| Crystal | System | Theory | Remark | ΔE_TS (vs. separated reactants) [eV] | Activation barrier from the adsorbed state [eV] | Change in transition-state energy on inhibition, inhibited minus uninhibited, most favourable site on each surface [eV] |
|---|---|---|---|---|---|---|
| methylated amorphous SiO2 with 2.8 Si-CH3/nm² and 1.4 OH/nm² (model of SiOCH) | reaction C-H* + RuO4 → C-(RuO4·H)* at a full inhibitor layer of butyltrihydroxysilane (bound by Si(nBu)(OH)3 → SiC4H11O3* + H*; 2.8 per nm²), slab cell with a surface area of 1.45 nm² | ωB97M-V//r2SCAN+rVV10 | not checked against measurements; an unconfirmed saddle; one patch of a glass that a learned potential made; the slab may have a lower form | 0.99 | 1.49 | 0.20 |